Relaxed structures from a DFT study of these cases:
- H2 adsorbed on a full inhibitor layer of (dimethylamino)dimethyl(octyl)silane (bound by SiMe2(nOct)(NMe2) + H* → SiC10H23* + C2H7N; 2.7 per nm²) on amorphous Al2O3 with 7.2 OH per nm²
- the reaction C10H23OSi* + H2 → C10H24OSi + H* at a full inhibitor layer of (dimethylamino)dimethyl(octyl)silane (bound by SiMe2(nOct)(NMe2) + H* → SiC10H23* + C2H7N; 2.7 per nm²) on amorphous Al2O3 with 7.2 OH per nm²
- the reaction C10H23Si* + H2 → C10H24Si + H* at a full inhibitor layer of (dimethylamino)dimethyl(octyl)silane (bound by SiMe2(nOct)(NMe2) + H* → SiC10H23* + C2H7N; 2.7 per nm²) on amorphous Al2O3 with 7.2 OH per nm²

They can include metastable forms and reference structures, such as a clean host or a free molecule. Learned potentials proposed many of the starting structures, and made any amorphous part.

A slab (Al36C30H82O61Si3), relaxed in r2SCAN+rVV10 with the first 52 atoms held:
212
Lattice="10.3634 0 0 -0.0736 10.699 0 0 0 37.5" pbc="T T F"
H 0.559 4.656 6
H 9.607 0.713 6.199
H 5.632 10.403 6.731
O 0.467 5.129 6.829
O 9.748 10.666 6.761
H 9.216 6.821 7.071
O 5.081 10.394 7.52
H 5.85 3.325 7.611
H 1.074 0.032 7.696
O 8.667 6.339 7.703
O 9.895 2.857 7.856
O 7.309 9.059 7.923
O 7.394 1.112 8.008
O 5.21 2.731 8.013
O 2.407 3.369 8.13
Al 9.449 4.684 8.081
Al 1.776 5.05 8.104
O 2.843 6.349 8.106
Al 8.641 10.293 8.097
O 1.708 0.529 8.281
Al 1.059 2.227 8.485
Al 5.694 1.061 8.626
O 7.882 4.029 8.639
O 9.609 8.793 8.656
Al 8.473 2.212 8.85
Al 5.698 9.097 8.78
Al 8.071 7.672 8.858
O 3.776 9.044 9.201
Al 3.864 3.176 9.336
O 0.419 4.942 9.326
O 9.387 0.712 9.424
Al 3.141 7.388 9.432
O 4.031 1.361 9.509
O 6.329 7.542 9.528
Al 2.936 10.63 9.5
O 5.972 10.427 9.972
Al 6.879 4.149 10.114
O 0.801 2.328 10.245
O 5.134 4.168 10.174
Al 10.305 8.272 10.16
O 1.593 7.613 10.329
O 9.011 7.104 10.36
O 7.605 2.534 10.503
O 2.728 4.054 10.619
Al 0.226 0.58 10.739
O 4.096 6.629 10.674
Al 0.954 4.024 10.782
O 1.936 10.629 10.955
O 7.274 5.504 11.122
Al 5.875 6.843 11.183
O 9.971 9.604 11.252
Al 4.009 4.947 11.604
Al 5.875 10.121 11.64
Al 8.89 5.925 11.704
O 10.065 4.55 11.956
Al 8.007 1.816 12.092
Al 1.998 7.286 12.086
O 9.727 1.307 12.211
O 6.373 8.457 12.194
O 4.377 10.537 12.508
O 6.863 0.56 12.581
O 2.473 5.653 12.555
O 5.237 5.971 12.613
O 0.291 7.448 12.685
Al 2.538 10.389 12.689
O 4.507 3.59 12.788
Al 10.094 9.145 12.903
O 2.747 8.534 13.09
O 7.615 3.116 13.182
O 2.297 1.432 13.282
O 8.628 5.935 13.512
O 0.882 10.237 13.54
Al 0.368 1.221 13.733
Al 3.508 2.54 13.763
Al 6.016 3.339 13.803
Al 9.698 4.347 13.831
Al 7.08 8.527 13.871
Al 5.36 0.235 14.035
O 8.829 8.619 13.972
Al 2.258 5.395 14.288
Al 5.152 6.154 14.314
O 0.218 2.888 14.376
O 5.052 1.91 14.495
O 0.557 5.524 14.541
Al 9.97 7.056 14.457
O 2.577 3.705 14.743
H 1.611 3.331 14.789
O 3.505 6.547 14.847
O 6.506 7.159 14.79
O 6.621 10.004 14.79
O 6.042 4.725 14.915
O 3.893 9.978 14.932
O 9.41 0.851 14.968
Al 2.862 8.321 14.98
Al 7.652 5.633 15.101
O 1.014 8.043 15.224
O 8.648 4.167 15.357
Al 8.014 10.682 15.715
Al 9.242 2.531 15.798
O 8.865 6.765 15.948
H 3.912 10.12 15.891
H 2.082 0.753 16.019
H 0.893 8.205 16.171
O 7.617 1.629 16.34
H 8.534 7.612 16.303
H 1.608 1.167 16.425
O 3.066 8.422 16.747
O 8.345 9.467 16.89
H 1.193 5.379 17.033
H 4.548 6.08 16.991
H 7.045 1.887 17.066
H 2.557 4.238 17.08
O 10.16 2.577 17.252
H 6.045 6.932 17.336
H 5.842 9.819 17.381
H 5.567 3.941 17.72
C 1.757 4.689 17.67
C 5.078 6.642 17.769
H 0.857 9.831 17.812
Si 4.041 8.203 18.03
H 7.057 4.783 18.104
H 0.625 8.098 18.131
H 4.436 10.64 18.112
C 5.091 9.761 18.173
Si 0.619 3.384 18.392
C 0.339 9.107 18.446
Si 8.861 9.355 18.446
C 6.101 4.453 18.534
H 2.226 5.275 18.463
H 2.484 1.774 18.693
H 8.279 6.952 18.717
C 5.304 5.69 18.944
H 9.195 0.999 19.079
H 9.035 4.75 19.088
H 5.613 9.827 19.131
H 7.527 0.519 19.276
C 1.668 2.142 19.321
H 4.718 2.171 19.253
C 8.073 7.878 19.261
H 6.993 7.989 19.349
C 8.556 0.188 19.449
H 7.142 2.759 19.372
H 4.337 5.384 19.355
H 0.735 9.224 19.456
H 1.083 1.273 19.633
C 9.861 4.264 19.619
C 6.368 3.474 19.675
H 2.424 7.268 19.732
C 3.194 8.04 19.69
H 0.454 6.179 19.808
H 5.836 6.191 19.761
H 2.748 8.982 20.013
C 5.129 2.706 20.119
H 2.122 2.575 20.215
H 9.399 3.526 20.282
H 8.479 7.76 20.269
H 4.347 3.406 20.435
C 0.266 5.303 20.44
H 3.961 7.777 20.427
H 6.797 4.02 20.526
H 3.8 0.368 20.702
H 1.262 4.92 20.708
H 6.2 1.033 20.946
C 8.719 10.657 20.952
H 9.567 9.974 21.106
C 5.387 1.707 21.241
H 9.977 1.689 21.292
H 7.853 10.14 21.386
H 8.942 6.123 21.51
C 4.165 0.873 21.603
H 8.274 1.955 21.591
C 9.087 1.233 21.731
C 9.959 5.773 21.725
H 0.558 7.691 21.66
H 3.355 1.536 21.923
H 5.747 2.24 22.132
H 0.901 2.902 22.425
H 9.848 4.926 22.413
C 0.413 6.877 22.384
H 5.167 9.857 22.381
H 1.419 6.491 22.592
H 2.927 4.361 22.718
C 4.375 10.545 22.69
H 3.491 9.948 22.922
C 9.317 0.996 23.217
H 10.004 0.15 23.337
H 9.239 7.955 23.443
H 1.572 1.683 23.487
C 0.936 2.579 23.472
H 4.777 0.33 23.614
H 1.04 9.231 23.587
H 8.374 0.693 23.687
C 10.193 7.458 23.663
H 9.231 3.064 23.842
H 3.655 3.177 23.802
C 2.983 4.038 23.762
C 9.901 2.202 23.952
C 1.601 3.677 24.292
H 0.961 4.567 24.291
H 3.44 4.847 24.335
C 0.783 8.452 24.317
H 9.962 6.651 24.37
H 1.728 7.943 24.55
H 9.943 1.984 25.025
H 1.675 3.357 25.337
H 1.468 0.237 25.424
H 9.641 9.581 25.355
C 0.24 9.108 25.578
C 1.2 10.143 26.151
H 0.034 8.336 26.327
H 2.162 9.689 26.402
H 0.804 10.609 27.055

A slab (Al36C30H82O61Si3), relaxed in r2SCAN+rVV10 with the first 52 atoms held:
212
Lattice="10.3634 0 0 -0.0736 10.699 0 0 0 37.5" pbc="T T F"
H 0.559 4.656 6
H 9.607 0.713 6.199
H 5.632 10.403 6.731
O 0.467 5.129 6.829
O 9.748 10.666 6.761
H 9.216 6.821 7.071
O 5.081 10.394 7.52
H 5.85 3.325 7.611
H 1.074 0.032 7.696
O 8.667 6.339 7.703
O 9.895 2.857 7.856
O 7.309 9.059 7.923
O 7.394 1.112 8.008
O 5.21 2.731 8.013
O 2.407 3.369 8.13
Al 9.449 4.684 8.081
Al 1.776 5.05 8.104
O 2.843 6.349 8.106
Al 8.641 10.293 8.097
O 1.708 0.529 8.281
Al 1.059 2.227 8.485
Al 5.694 1.061 8.626
O 7.882 4.029 8.639
O 9.609 8.793 8.656
Al 8.473 2.212 8.85
Al 5.698 9.097 8.78
Al 8.071 7.672 8.858
O 3.776 9.044 9.201
Al 3.864 3.176 9.336
O 0.419 4.942 9.326
O 9.387 0.712 9.424
Al 3.141 7.388 9.432
O 4.031 1.361 9.509
O 6.329 7.542 9.528
Al 2.936 10.63 9.5
O 5.972 10.427 9.972
Al 6.879 4.149 10.114
O 0.801 2.328 10.245
O 5.134 4.168 10.174
Al 10.305 8.272 10.16
O 1.593 7.613 10.329
O 9.011 7.104 10.36
O 7.605 2.534 10.503
O 2.728 4.054 10.619
Al 0.226 0.58 10.739
O 4.096 6.629 10.674
Al 0.954 4.024 10.782
O 1.936 10.629 10.955
O 7.274 5.504 11.122
Al 5.875 6.843 11.183
O 9.971 9.604 11.252
Al 4.009 4.947 11.604
Al 5.884 10.123 11.642
Al 8.888 5.93 11.699
O 10.05 4.543 11.95
Al 8.017 1.817 12.088
Al 1.995 7.276 12.089
O 9.743 1.319 12.222
O 6.378 8.454 12.191
O 4.384 10.525 12.509
O 6.883 0.559 12.572
O 2.469 5.649 12.555
O 5.237 5.968 12.613
O 0.276 7.437 12.678
Al 2.544 10.387 12.693
O 4.527 3.558 12.751
Al 10.088 9.132 12.898
O 2.732 8.536 13.086
O 7.642 3.121 13.185
O 2.304 1.418 13.308
O 8.613 5.933 13.508
O 0.871 10.222 13.549
Al 0.392 1.201 13.732
Al 3.495 2.578 13.798
Al 6.016 3.329 13.778
Al 9.665 4.359 13.806
Al 7.071 8.519 13.87
Al 5.341 0.234 14.043
O 8.822 8.624 13.977
Al 2.263 5.353 14.3
Al 5.135 6.141 14.315
O 0.294 2.912 14.354
O 5.064 1.909 14.494
O 0.543 5.51 14.52
Al 9.972 7.045 14.458
H 1.248 3.25 14.649
O 2.619 3.728 14.75
O 3.495 6.558 14.839
O 6.495 7.152 14.789
O 6.618 10.005 14.783
O 6.048 4.715 14.9
O 3.883 9.972 14.932
O 9.396 0.927 14.968
Al 2.856 8.308 14.976
Al 7.637 5.63 15.092
O 1.005 8.033 15.224
O 8.65 4.149 15.343
Al 8.02 10.674 15.69
Al 9.159 2.534 15.882
O 8.858 6.747 15.943
H 3.889 10.117 15.891
H 2.005 0.69 16.029
H 0.888 8.192 16.172
H 8.53 7.595 16.298
H 1.575 1.146 16.439
O 7.592 1.595 16.381
O 3.052 8.426 16.749
O 8.392 9.467 16.858
H 2.432 4.312 16.987
H 4.52 6.067 16.982
H 6.986 1.809 17.093
H 1.088 5.467 17.085
O 10.122 2.618 17.291
H 6.024 6.915 17.304
H 5.858 9.788 17.353
H 5.592 3.94 17.692
C 1.692 4.754 17.656
C 5.062 6.629 17.751
H 0.902 9.772 17.866
Si 4.039 8.199 18.02
H 7.07 4.799 18.088
H 0.621 8.039 18.133
C 5.106 9.748 18.146
H 4.46 10.633 18.072
Si 0.606 3.432 18.413
H 2.227 5.31 18.43
Si 8.875 9.332 18.424
C 6.116 4.453 18.511
C 0.345 9.046 18.463
H 2.513 1.862 18.647
H 8.253 6.935 18.668
C 5.303 5.679 18.924
H 9.23 0.97 19.072
H 5.627 9.822 19.103
H 4.755 2.155 19.217
H 9.021 4.764 19.181
C 8.052 7.86 19.215
H 7.554 0.508 19.253
C 1.695 2.191 19.295
H 7.175 2.766 19.345
H 4.34 5.359 19.336
H 6.973 7.983 19.292
C 8.578 0.164 19.431
H 0.711 9.127 19.489
H 1.134 1.3 19.588
C 6.392 3.472 19.649
C 9.87 4.284 19.68
H 5.828 6.185 19.742
H 2.452 7.267 19.749
C 3.213 8.047 19.692
H 0.471 6.199 19.84
H 2.761 8.987 20.011
C 5.158 2.692 20.086
H 2.148 2.609 20.196
H 8.445 7.729 20.227
H 4.369 3.385 20.398
H 9.439 3.538 20.354
H 3.991 7.798 20.422
H 6.812 4.019 20.503
C 0.289 5.329 20.481
H 3.834 0.354 20.659
H 1.288 4.945 20.737
H 6.234 1.024 20.916
C 8.726 10.624 20.935
H 9.561 9.926 21.094
C 5.417 1.694 21.207
H 10.013 1.635 21.275
H 7.848 10.125 21.363
C 4.197 0.855 21.563
H 8.312 1.932 21.566
H 8.988 6.177 21.564
C 9.112 1.197 21.712
H 0.633 7.71 21.703
C 10 5.809 21.772
H 3.384 1.514 21.886
H 5.77 2.228 22.1
H 5.205 9.839 22.331
H 0.907 2.888 22.41
C 0.474 6.9 22.428
H 9.879 4.964 22.459
H 1.474 6.497 22.637
C 4.41 10.521 22.644
H 2.942 4.335 22.715
H 3.528 9.918 22.872
C 9.332 0.962 23.2
H 10.013 0.111 23.326
H 1.584 1.652 23.448
C 0.95 2.549 23.452
H 9.311 7.991 23.486
H 4.809 0.302 23.571
H 1.118 9.258 23.616
H 8.384 0.665 23.665
C 10.263 7.491 23.706
H 9.245 3.028 23.831
H 3.672 3.135 23.781
C 3.001 3.998 23.754
C 9.917 2.167 23.936
C 1.621 3.632 24.285
H 0.983 4.523 24.301
H 3.463 4.798 24.337
H 10.031 6.69 24.418
C 0.859 8.484 24.352
H 1.802 7.974 24.587
H 9.963 1.945 25.009
H 1.7 3.295 25.325
H 1.554 0.275 25.44
H 9.723 9.626 25.384
C 0.321 9.152 25.61
C 1.284 10.187 26.174
H 0.113 8.385 26.365
H 2.244 9.732 26.428
H 0.89 10.662 27.074

A slab (Al36C30H80O61Si3), relaxed in r2SCAN+rVV10 with the first 52 atoms held:
210
Lattice="10.3634 0 0 -0.0736 10.699 0 0 0 37.5" pbc="T T F"
H 0.559 4.656 6
H 9.607 0.713 6.199
H 5.632 10.403 6.731
O 0.467 5.129 6.829
O 9.748 10.666 6.761
H 9.216 6.821 7.071
O 5.081 10.394 7.52
H 5.85 3.325 7.611
H 1.074 0.032 7.696
O 8.667 6.339 7.703
O 9.895 2.857 7.856
O 7.309 9.059 7.923
O 7.394 1.112 8.008
O 5.21 2.731 8.013
O 2.407 3.369 8.13
Al 9.449 4.684 8.081
Al 1.776 5.05 8.104
O 2.843 6.349 8.106
Al 8.641 10.293 8.097
O 1.708 0.529 8.281
Al 1.059 2.227 8.485
Al 5.694 1.061 8.626
O 7.882 4.029 8.639
O 9.609 8.793 8.656
Al 8.473 2.212 8.85
Al 5.698 9.097 8.78
Al 8.071 7.672 8.858
O 3.776 9.044 9.201
Al 3.864 3.176 9.336
O 0.419 4.942 9.326
O 9.387 0.712 9.424
Al 3.141 7.388 9.432
O 4.031 1.361 9.509
O 6.329 7.542 9.528
Al 2.936 10.63 9.5
O 5.972 10.427 9.972
Al 6.879 4.149 10.114
O 0.801 2.328 10.245
O 5.134 4.168 10.174
Al 10.305 8.272 10.16
O 1.593 7.613 10.329
O 9.011 7.104 10.36
O 7.605 2.534 10.503
O 2.728 4.054 10.619
Al 0.226 0.58 10.739
O 4.096 6.629 10.674
Al 0.954 4.024 10.782
O 1.936 10.629 10.955
O 7.274 5.504 11.122
Al 5.875 6.843 11.183
O 9.971 9.604 11.252
Al 4.009 4.947 11.604
Al 5.885 10.124 11.643
Al 8.888 5.931 11.7
O 10.051 4.544 11.949
Al 8.016 1.817 12.087
Al 1.994 7.275 12.09
O 9.742 1.321 12.218
O 6.377 8.453 12.19
O 4.385 10.524 12.51
O 6.886 0.558 12.572
O 2.469 5.648 12.556
O 5.236 5.967 12.613
O 0.275 7.436 12.679
Al 2.544 10.383 12.699
O 4.527 3.556 12.75
Al 10.085 9.131 12.898
O 2.734 8.533 13.088
O 7.642 3.121 13.183
O 2.302 1.415 13.32
O 8.612 5.933 13.507
O 0.868 10.221 13.547
Al 0.389 1.201 13.724
Al 3.495 2.578 13.798
Al 6.016 3.328 13.778
Al 9.665 4.359 13.805
Al 7.069 8.517 13.87
Al 5.333 0.232 14.047
O 8.819 8.626 13.977
O 0.293 2.912 14.348
Al 2.263 5.352 14.301
Al 5.135 6.139 14.316
O 5.063 1.91 14.496
O 0.543 5.51 14.52
Al 9.972 7.044 14.46
H 1.247 3.249 14.646
O 2.617 3.726 14.749
O 3.495 6.557 14.841
O 6.495 7.15 14.789
O 6.611 10.002 14.782
O 6.048 4.713 14.9
O 3.86 9.989 14.93
O 9.404 0.922 14.964
Al 2.856 8.308 14.979
Al 7.637 5.628 15.093
O 1.006 8.032 15.226
O 8.651 4.147 15.341
Al 8.02 10.673 15.681
Al 9.167 2.532 15.877
O 8.857 6.746 15.942
H 3.837 10.15 15.885
H 0.882 8.201 16.171
H 8.529 7.593 16.301
O 7.595 1.595 16.37
O 3.063 8.43 16.748
O 8.391 9.468 16.853
H 2.471 4.295 16.998
H 4.519 6.055 16.996
H 6.993 1.81 17.085
H 1.12 5.445 17.081
O 10.13 2.609 17.28
H 6.024 6.907 17.306
H 5.872 9.779 17.371
H 5.589 3.937 17.724
C 1.719 4.732 17.658
C 5.064 6.624 17.758
H 0.878 9.924 17.802
Si 4.044 8.197 18.024
H 7.073 4.792 18.112
H 0.716 8.184 18.122
H 4.495 10.628 18.121
C 5.126 9.731 18.168
Si 0.624 3.409 18.402
H 2.239 5.289 18.441
C 0.382 9.18 18.431
Si 8.897 9.364 18.414
C 6.117 4.455 18.538
H 2.464 1.768 18.592
H 8.389 6.939 18.669
C 5.309 5.687 18.941
H 9.18 1.004 19.071
H 5.656 9.773 19.123
H 9.04 4.741 19.161
C 8.142 7.857 19.208
H 7.517 0.496 19.254
C 1.699 2.152 19.274
H 4.721 2.192 19.268
H 7.057 7.932 19.268
C 8.55 0.179 19.426
H 7.157 2.761 19.378
H 4.348 5.374 19.36
H 0.761 9.315 19.445
H 1.115 1.296 19.62
C 6.387 3.48 19.683
C 9.887 4.264 19.666
H 2.428 7.283 19.737
C 3.205 8.048 19.689
H 0.475 6.186 19.835
H 5.839 6.201 19.751
H 2.769 8.995 20.011
H 2.216 2.574 20.138
C 5.147 2.718 20.134
H 8.526 7.75 20.225
H 9.453 3.518 20.338
H 3.972 7.781 20.423
H 4.374 3.421 20.462
H 6.821 4.027 20.53
C 0.294 5.313 20.473
H 3.812 0.38 20.699
H 1.292 4.935 20.739
H 6.214 1.033 20.941
C 8.711 10.633 20.928
H 9.548 9.936 21.079
C 5.406 1.708 21.245
H 10.004 1.637 21.282
H 7.837 10.127 21.359
H 8.974 6.151 21.533
C 4.181 0.876 21.604
H 8.303 1.94 21.566
C 9.099 1.2 21.712
H 0.615 7.692 21.715
C 9.985 5.787 21.756
H 3.373 1.54 21.931
H 5.772 2.23 22.14
H 0.908 2.857 22.437
H 9.856 4.938 22.438
C 0.44 6.879 22.433
H 5.185 9.853 22.365
H 1.436 6.478 22.668
C 4.39 10.537 22.68
H 2.921 4.334 22.762
H 3.507 9.934 22.903
C 9.308 0.957 23.2
H 9.986 0.105 23.327
H 9.249 7.969 23.45
H 1.566 1.641 23.513
C 0.929 2.536 23.486
H 4.789 0.312 23.611
H 8.356 0.659 23.655
C 10.191 7.463 23.698
H 1.063 9.219 23.668
H 9.22 3.022 23.83
H 3.639 3.146 23.849
C 2.965 4.006 23.805
C 9.887 2.159 23.946
C 1.577 3.637 24.315
H 0.933 4.524 24.305
H 3.412 4.812 24.389
H 9.929 6.655 24.393
C 0.767 8.444 24.387
H 1.694 7.924 24.659
H 9.914 1.937 25.019
H 1.638 3.317 25.361
H 9.597 9.592 25.36
H 1.434 0.223 25.518
C 0.18 9.109 25.625
C 1.126 10.133 26.237
H 10.296 8.34 26.365
H 2.07 9.668 26.532
H 0.696 10.606 27.122

A slab (Al36C20H58O61Si2), relaxed in r2SCAN+rVV10 with the first 52 atoms held:
177
Lattice="10.3634 0 0 -0.0736 10.699 0 0 0 37.5" pbc="T T F"
H 0.559 4.656 6
H 9.607 0.713 6.199
H 5.632 10.403 6.731
O 0.467 5.129 6.829
O 9.748 10.666 6.761
H 9.216 6.821 7.071
O 5.081 10.394 7.52
H 5.85 3.325 7.611
H 1.074 0.032 7.696
O 8.667 6.339 7.703
O 9.895 2.857 7.856
O 7.309 9.059 7.923
O 7.394 1.112 8.008
O 5.21 2.731 8.013
O 2.407 3.369 8.13
Al 9.449 4.684 8.081
Al 1.776 5.05 8.104
O 2.843 6.349 8.106
Al 8.641 10.293 8.097
O 1.708 0.529 8.281
Al 1.059 2.227 8.485
Al 5.694 1.061 8.626
O 7.882 4.029 8.639
O 9.609 8.793 8.656
Al 8.473 2.212 8.85
Al 5.698 9.097 8.78
Al 8.071 7.672 8.858
O 3.776 9.044 9.201
Al 3.864 3.176 9.336
O 0.419 4.942 9.326
O 9.387 0.712 9.424
Al 3.141 7.388 9.432
O 4.031 1.361 9.509
O 6.329 7.542 9.528
Al 2.936 10.63 9.5
O 5.972 10.427 9.972
Al 6.879 4.149 10.114
O 0.801 2.328 10.245
O 5.134 4.168 10.174
Al 10.305 8.272 10.16
O 1.593 7.613 10.329
O 9.011 7.104 10.36
O 7.605 2.534 10.503
O 2.728 4.054 10.619
Al 0.226 0.58 10.739
O 4.096 6.629 10.674
Al 0.954 4.024 10.782
O 1.936 10.629 10.955
O 7.274 5.504 11.122
Al 5.875 6.843 11.183
O 9.971 9.604 11.252
Al 4.009 4.947 11.604
Al 5.889 10.124 11.643
Al 8.891 5.932 11.697
O 10.05 4.543 11.947
Al 8.018 1.818 12.087
Al 1.99 7.267 12.085
O 9.745 1.324 12.216
O 6.375 8.451 12.196
O 4.388 10.532 12.504
O 6.891 0.558 12.572
O 2.477 5.649 12.568
O 5.235 5.972 12.622
O 0.266 7.423 12.662
Al 2.551 10.388 12.689
O 4.523 3.562 12.758
Al 10.09 9.123 12.897
O 2.733 8.53 13.071
O 7.642 3.126 13.18
O 2.307 1.418 13.319
O 8.607 5.926 13.504
O 0.878 10.217 13.535
Al 0.401 1.197 13.716
Al 3.496 2.58 13.811
Al 6.016 3.331 13.779
Al 9.664 4.353 13.8
Al 7.062 8.513 13.88
Al 5.338 0.231 14.049
O 8.816 8.616 13.97
O 0.295 2.909 14.343
Al 2.264 5.352 14.314
Al 5.127 6.144 14.327
Al 9.96 7.032 14.45
O 5.071 1.912 14.496
O 0.541 5.505 14.515
H 1.248 3.248 14.652
O 2.615 3.725 14.767
O 6.49 7.146 14.809
O 6.622 10.005 14.786
O 9.421 0.909 14.949
O 6.044 4.713 14.913
O 3.489 6.562 14.876
Al 2.843 8.328 14.947
O 3.884 9.985 14.916
Al 7.639 5.62 15.085
O 0.978 8.03 15.189
O 8.655 4.138 15.342
Al 8.044 10.663 15.674
Al 9.204 2.521 15.859
O 8.854 6.733 15.937
H 3.889 10.061 15.886
H 0.815 8.357 16.084
H 8.535 7.588 16.282
O 7.627 1.59 16.357
O 3.027 8.604 16.698
O 8.455 9.463 16.835
H 6.98 1.835 17.017
H 2.48 4.368 17.142
H 1.08 5.456 17.096
O 10.208 2.579 17.235
H 2.929 7.868 17.304
C 1.665 4.787 17.736
H 10.271 7.466 18.287
Si 0.556 3.435 18.417
H 2.1 5.38 18.546
H 7.29 7.027 18.458
H 6.168 8.393 18.474
H 0.626 9.071 18.538
Si 8.511 9.195 18.457
H 2.319 1.75 18.813
H 9.044 4.952 18.842
C 10.165 8.411 18.83
C 7.115 8.022 18.878
H 9.173 0.792 19.086
H 7.437 0.569 19.15
C 8.392 0.095 19.415
C 1.593 2.267 19.448
C 9.62 4.271 19.485
H 0.981 1.501 19.931
H 8.908 3.522 19.852
H 10.282 8.185 19.892
H 6.993 7.898 19.957
H 2.149 2.791 20.229
H 0.546 5.809 20.283
C 10.209 5.055 20.661
H 8.524 6.366 20.908
C 8.375 10.598 20.934
H 9.259 10.005 21.203
H 0.446 4.385 21.29
H 7.512 10.003 21.257
H 7.658 1.847 21.428
H 9.407 1.735 21.503
C 9.177 5.752 21.538
C 8.483 1.194 21.739
H 8.529 4.999 22.006
H 0.071 7.391 22.135
C 9.817 6.619 22.613
H 8.149 7.933 22.975
H 10.316 3.013 23.137
C 8.383 0.936 23.238
H 0.148 6.008 23.202
H 7.403 0.493 23.447
H 9.123 0.175 23.519
C 8.823 7.287 23.553
H 7.911 2.968 23.798
H 8.187 6.522 24.016
C 8.585 2.164 24.121
C 10.02 2.678 24.139
H 1.677 4.586 24.187
H 10.122 8.883 24.17
H 0.33 1.848 24.391
C 9.502 8.109 24.64
H 9.59 4.658 24.855
H 7.782 9.33 25.047
H 8.292 1.916 25.148
C 10.24 3.818 25.125
C 1.327 4.279 25.176
H 10.197 7.468 25.197
H 1.98 3.472 25.518
C 8.53 8.764 25.613
H 1.46 5.126 25.852
H 9.921 3.497 26.123
H 9.743 10.495 26.086
H 7.979 7.984 26.15
C 9.225 9.685 26.606
H 9.971 9.141 27.191
H 8.517 10.137 27.304

A molecule (C10H24Si), relaxed in r2SCAN+rVV10:
35
C10H24Si
Si -2.662 1.973 -1.958
C -2.664 2.833 -0.296
H -2.499 2.129 0.522
H -3.617 3.334 -0.113
H -1.877 3.589 -0.248
C -3.055 3.195 -3.318
H -2.308 3.993 -3.351
H -3.068 2.712 -4.297
H -4.03 3.661 -3.165
C 2.706 -2.701 4.209
C 2.173 -1.627 3.271
C 1.938 -2.14 1.856
C 1.413 -1.073 0.905
C 1.165 -1.599 -0.504
C 0.755 -0.529 -1.512
C -0.578 0.148 -1.204
C -1.003 1.156 -2.274
H 2.867 -2.314 5.217
H 3.658 -3.098 3.849
H 2.008 -3.538 4.281
H 1.235 -1.223 3.667
H 2.875 -0.786 3.236
H 2.875 -2.552 1.46
H 1.231 -2.978 1.888
H 0.489 -0.655 1.318
H 2.13 -0.243 0.86
H 0.393 -2.377 -0.468
H 2.076 -2.093 -0.86
H 1.538 0.237 -1.57
H 0.694 -0.977 -2.51
H -0.516 0.654 -0.235
H -1.351 -0.623 -1.094
H -0.24 1.941 -2.364
H -1.037 0.664 -3.254
H -3.711 0.909 -1.943
